Computed values

[r²SCAN+rVV10] H-terminated Si(100)-(2×1) (one H per dimer atom), etch step (*Si)2(*SiH)SiH + I(g) → (*Si)2(*SiH)Si• + HI(g) (I• taking H), 1.18 nm² supercell: change in supercell dipole along the outward surface normal, from the pre-reaction surface to the post-reaction surface free of gaseous products = -0.01 e Å
[rev-vdW-DF2] Br_ad on free-standing ML 2H-WS₂ (remark: such values missed their lab check): (1+/0) level relative to the valence band maximum = -0.14 eV, donor ionization energy (1+/0) = 2.00 eV, Fermi-level position of the +1/0 charge-state transition, with the vacuum level as zero = -6.07 eV, acceptor ionization energy (0/1-) = 1.06 eV, (0/1-) level's depth below the conduction band minimum = 0.81 eV, Fermi-level position of the 0/-1 charge-state transition, with the vacuum level as zero = -4.87 eV
[scalar-relativistic PBE0] isolated neutral Cu–Re atom pair, lowest electronic state obtained, classical binary collision, repulsive part of the potential only, energy in the centre-of-mass frame (remark: not checked against measurements): cross section for momentum transfer at an energy of 100 eV = 4.21 Å², cross section for momentum transfer at an energy of 300 eV = 2.73 Å², cross section for momentum transfer at an energy of 1000 eV = 1.59 Å², cross section for momentum transfer at an energy of 3000 eV = 0.901 Å²
[optB88-vdW//rev-vdW-DF2] the reaction SiH2CH2CHCH2* → SiHCH2CHCH2* + H* on Si-terminated MnP-type RhSi(011) (axes b < a < c) (remark: not checked against measurements): reaction energy with each species adsorbed separately = -0.26 eV
[r²SCAN+rVV10] bare Ru(0001), C atom (bonded to 2 H, N and C; C-N 1.47 Å, C-C 1.52 Å; one of 3 alike) of intact adsorbed Hf(NEtMe)4, coverage 0.63 per nm²: smallest bond length d(C–H) = 1.08 Å, length of the longest carbon–hydrogen bond = 1.13 Å, vertical distance above the highest heavy atom of the adsorbate-free surface = 2.6 Å
[r²SCAN+rVV10] GaCl₃ adsorbed on the clean C54 TiSi₂(001) surface, associative (non-dissociative) adsorption at 0.64 nm⁻² (remark: the thin slab distorts; the surface is metastable, as it has a lower form; at best metastable, as a reacted form is lower in r2SCAN+rVV10): surface deformation energy = 0.29 eV, ΔE_def of the adsorbate = 1.93 eV, ΔE_int of the deformed adsorbate and slab = -5.53 eV, nonlocal vdW term of the adsorption energy = -0.39 eV, change in zero-point energy upon adsorption = 0.01 eV, harmonic wavenumber of the highest-frequency adsorbate mode = 424 cm-1
[r²SCAN+rVV10 on rev-vdW-DF2 geometries] hydroxylated α-Al₂O₃(0001) (15.3 bridging OH/nm²), ordered monolayer of the aminosilane C8H21NSi (O-H* + R-SiMe2(NMe2) → O-SiMe2R* + HNMe2, R = butyl), packing density 3.41 molecules/nm², 2 per supercell (remark: this kind of calculation missed its lab check; such changes were mostly too negative): work function shift relative to the uncoated surface, from the vacuum potential step in the absence of band bending = 0.48 eV
[r²SCAN+rVV10] Y-doped wurtzite GaN with Y on 33.3% of cation sites, (0001) thin film under -1% biaxial strain, one quasirandom Ga₃₂Y₁₆N₄₈ supercell: mean basal-plane Born effective charge of Ga (⊥ c) = 2.69 e, average Born effective charge of Ga along the c axis = 2.78 e, mean basal-plane Born effective charge of Y (⊥ c) = 3.22 e, average Born effective charge of Y along the c axis = 3.41 e, mean basal-plane Born effective charge of N (⊥ c) = -2.87 e, average Born effective charge of N along the c axis = -2.99 e
[r2SCAN] polar orthorhombic (Pca21) HfO2 with Sr on 3.12% of the cation sites and compensating vacancies on 1.56% of the O sites, (001) film at -1% biaxial strain, one quasi-random Hf31SrO63 cell, single domain, axis 1 the long one and 3 along the polarization as counted from fluorite (remark: not checked against measurements): elastic tensor component C44 = 95 GPa, elastic tensor component C55 = 92 GPa, elastic tensor component C66 = 132 GPa
[detailed balance with unit sticking on rev-vdW-DF2] adsorbed CH₂CO on Rh(111) (remark: this method missed its lab check on binding energies): log10 of the desorption rate constant in s⁻¹ at 200 °C = -0.5, log10 of the desorption rate constant in s⁻¹ at 300 °C = 2.7, log10 of the desorption rate constant in s⁻¹ at 400 °C = 4.9
[r²SCAN+rVV10] hydroxylated (101) surface of α-cristobalite SiO₂, 4.9 OH nm⁻², all single silanols, reaction O-H* + Mn(EtCp)2 → O-Mn(EtCp)* + EtCpH (first ligand exchange), surface cell area 1.63 nm²: formed Mn-O bond length in the final state (FS) = 1.86 Å
[scalar-relativistic LDA] isolated neutral Cr–Ba atom pair, lowest electronic state found, relative to the separated-atom limit (remark: not checked against measurements): interaction energy at a separation of 1.3 Å = 40.94 eV, interaction energy at a separation of 1.4 Å = 25.82 eV, interaction energy at a separation of 1.5 Å = 16.00 eV, interaction energy at a separation of 1.6 Å = 9.626 eV, interaction energy at a separation of 1.8 Å = 3.055 eV, interaction energy at a separation of 2 Å = 0.732 eV
[ωB97M-V/SMD//B3LYP-D4] the aqueous cleavage of the In-Sb bond of InCl2(H2O)-SbH2 (a cluster model of InSb) by H3PO4, 3 further explicit waters, etchant at 1 mol/L, a path on which the metal first binds the new group (remark: this method missed its lab check; the metal has fewer neighbors than in many solids, so may react far more easily than its film; the metal may hold too few waters; ωB97M-V's barriers on metals are below measured ones): contribution of the gas-phase electronic energy to Δ‡G at T = 25 °C = 134.4 kJ mol⁻¹, solvation contribution to the Gibbs free energy of activation (implicit solvent, 25 °C) = -32.7 kJ mol⁻¹, contribution of the zero-point energy change to the free energy of activation at 25 °C = -5.9 kJ mol⁻¹, thermal enthalpy contribution to ΔG‡ at 25 °C = -2.9 kJ mol⁻¹, entropy term (-TΔS) of the free energy barrier at 25 °C = 7.1 kJ mol⁻¹
[PBE0-D3(BJ)//ωB97X-D3(BJ)] the gas-phase dissociative ionization e⁻ + Co(SiH3) → Co + SiH3⁺ + 2 e⁻ (remark: not checked against measurements): Eth (thermochemical, 0 K) = 10.62 eV
[r²SCAN+rVV10] Al/Ta co-substituted rutile TiO₂ (4 Al and 4 Ta per 8 f.u., each replacing one Ti), lowest-energy configuration found, zero stress, space group P4̄21m, axes of the ideal rutile cell with a ≤ b (remark: this method missed its lab check; undoped rutile TiO2 comes out much too soft): soft-mode wavenumber along a = 132 cm-1, frequency of the soft mode polarized along b = 132 cm-1, frequency of the soft mode polarized along c = 359 cm-1, relative contribution of the soft mode to the lattice dielectric constant along a = 0.37, b-axis soft-mode contribution normalized to the b-axis ionic dielectric constant = 0.37, soft-mode fraction of the ionic dielectric tensor component ε_ion,cc = 0.76
[ωB97X-D3(BJ)] gaseous PtBr⁻, singlet, anion of: platinum monobromide: distance between the platinum and bromine atoms = 2.334 Å
[r2SCAN] wurtzite GaN (P63mc), Cu on Ga's site, net spin 1 μB at charge -1 and 0 μB at charge -2 (remark: such values missed their lab check): photoluminescence linewidth at 0 K for recombination of a valence-band hole with the defect in charge state -2 = 0.37 eV
[ωB97M-V/SMD//B3LYP-D4 with 12 explicit outer waters] reduction half-reaction [Ru(OH)₃(H₂O)₃]⁺ + H⁺ + e⁻ ⇌ [Ru(OH)₂(H₂O)₄]⁺ in aqueous solution (remark: the method's mean absolute error on like measurements is 0.19 V): E°_red (vs. SHE) = 1.18 V
[r²SCAN+rVV10] a free-standing (11-20) film of 10 cation layers cut from wurtzite (P63mc) AlN, with 4 H2O taken up on each face per 27 Å² cell (remark: not checked against measurements): effective coordination number (ECN) in cation layer 1 from the surface, top and bottom averaged = 3.9, effective coordination number (ECN) in cation layer 2 from the surface, top and bottom averaged = 4.0, effective coordination number (ECN) in cation layer 3 from the surface, top and bottom averaged = 4.0, effective coordination number (ECN) in cation layer 4 from the surface, top and bottom averaged = 4.0, effective coordination number (ECN) in cation layer 5 from the surface, top and bottom averaged = 4.0
[ωB97M-V/SMD//B3LYP-D4] aq. reaction producing SiH₃(NH₂) + Si(NH₂)₃(OOH) from Si(NH₂)₃(NHSiH₃) + H₂O₂, undissociated species, c = 1 mol/L, pure H2O as implicit solvent only (remark: checked against only a few measurements): Gibbs free energy change for the reaction at 25 °C = -26.0 kJ mol⁻¹, ΔE_rxn (electronic) = -17.1 kJ mol⁻¹
[r²SCAN+rVV10] clean NiO(100) surface, etch step *OH + *OH → *O + H2O(g) (H2O forming from OH and a neighbouring OH; once the site has reacted with 2 HCl), surface unit cell of 1.38 nm² (remark: no Hubbard U): interatomic O-H distance in the activated complex (bond made by the reaction) = 1.00 Å, oxygen-hydrogen distance in the transition-state geometry, for the bond that breaks = 1.77 Å, O–Ni separation at the saddle point (shortest of 3 bonds broken in the reaction) = 2.07 Å, O–Ni separation at the saddle point (longest of 3 bonds broken in the reaction) = 2.99 Å, lower bound for the TS imaginary mode (magnitude) = 169 cm-1
[PBE0-D3(BJ)/SMD//B3LYP-D4] aqueous HF + HCl etch step that breaks the Si-O bond of the SiO₂ model cluster Si(OSiH₃)₂(OH)-OSiH₃, 1 M pre-complexed etchant, +3 explicit H2O, associative route (remark: this method missed its lab check): largest free energy barrier at 25 °C measured from the reactants or any preceding minimum = 72.5 kJ mol⁻¹, base-10 logarithm of the per-bond Eyring rate in s⁻¹ at 25 °C and a pre-associated etchant concentration of 1 mol L⁻¹ = 0.1
[transition-state theory on optB88-vdW//r²SCAN+rVV10] clean TiN(100) surface, MoCl5 adsorbed on a full inhibitor layer of 1-hexyne (bound by BuCCH → C6H9* + ½ H2; 5.6 per nm²), less one molecule per cell,, 1.78 nm² surface unit cell, gas-phase pressure of 10 Pa (remark: not checked against measurements; the adsorbed precursor is ionized, so this holds only at about one per cell; with estimated vibrations): log10 θ_mol,eq (fractional, non-reactive) at 400 °C = -1.9
[rev-vdW-DF2] adsorbed C₂H₅ on Ir(111) (remark: this method missed its lab check): E_f (vs. CH₄(g), H₂(g)) = 0.78 eV